Computed values

AuAg2Sn4 (space group C2/m, #12), +3% biaxial strain parallel to (001)
functional: DFT (r2SCAN)
longest distance from Au to its first shell of neighbours: 3.046 Å
strain normal to the (001) plane: -3.138 %

AuAl (space group P21/m), +1% uniaxial strain along [001]
functional: DFT (r2SCAN)
longest distance from Au to its first shell of neighbours: 3.316 Å

MnAu8Cu2 (space group C2/m, #12), +0.75% biaxial strain parallel to (100)
functional: DFT-PBEsol
longest distance from Au to its first shell of neighbours: 3.041 Å
strain normal to the (100) plane: -1.181 %

EuAu (space group Cmcm)
functional: DFT-PBEsol
longest distance from Au to its first shell of neighbours: 3.167 Å

Ba3Mg6Pt3Ag2Au (space group Fmm2), +3% biaxial strain in the (010) plane
functional: DFT (r2SCAN)
longest distance from Au to its first shell of neighbours: 3.000 Å
strain normal to the (010) plane: -2.697 %

Au6In5 (space group C2/m, #12), -4.5% [100] uniaxial strain
functional: DFT (r2SCAN)
longest distance from Au to its first shell of neighbours: 3.696 Å
mean transverse strain: 2.209 %

TiAu6Sn (space group C2/m), +1.5% biaxial strain in the (001) plane
functional: DFT (r2SCAN)
longest distance from Au to its first shell of neighbours: 3.103 Å
strain normal to the (001) plane: -2.516 %

FeAu2In (space group Pmmm, #47)
functional: DFT-PBEsol
longest distance from Au to its first shell of neighbours: 2.881 Å

AuAg2Te2 (space group C2/m, #12), -1.2% biaxial strain parallel to (010)
functional: DFT-PBEsol
longest distance from Au to its first shell of neighbours: 2.983 Å
strain normal to the (010) plane: 0.708 %

Y3Rh2ZnAu2 (space group Ama2)
functional: DFT (r2SCAN)
longest distance from Au to its first shell of neighbours: 3.193 Å

Sr4PdAu3 (space group Pmm2, #25)
functional: DFT (r2SCAN)
longest distance from Au to its first shell of neighbours: 3.344 Å

CuNi2AuIn2 (space group Cmmm, #65), +3% [001] uniaxial strain
functional: DFT (r2SCAN)
longest distance from Au to its first shell of neighbours: 3.602 Å
mean transverse strain: -0.636 %

Au2In3Sb2 (space group Fmm2, #42), pressure: 4 GPa
functional: DFT-PBEsol
longest distance from Au to its first shell of neighbours: 3.259 Å
change in volume: -5.438 %

Au7In2Ga2 (space group C2/m), at 10 GPa
functional: DFT-PBEsol
remark: doubtful: the cell's symmetry or starting geometry may have kept it from a lower structure
longest distance from Au to its first shell of neighbours: 2.904 Å
change in volume: -7.885 %

AuCl3 (space group P21/c), -1% biaxial strain in the (001) plane
functional: HSE06+D3
longest distance from Au to its first shell of neighbours: 2.345 Å

Co2Au3In2Bi (space group Pmm2, #25), pressure: 12 GPa
functional: DFT-PBEsol
longest distance from Au to its first shell of neighbours: 3.280 Å
change in volume: -11.71 %